Crystal & Symmetry & Case & Theory & Energy relative to the unstrained cell [meV/atom] & Shear stress [GPa] \\
\hline
trigonal AgAlS2 & P3m1 & under +4.5% shear between [1-100] and [0001] & PET-OMat-S (machine-learned potential) & 2.147 & 0.873 \\